DFT results

compound  symmetry  functional  remark  mixing energy relative to Au and Rh in the Fm-3m structure [meV per atom]
Rh3Au  Pm-3m  RPA@PBEsol  doubtful: it includes the strain energy of another functional's geometry  221.4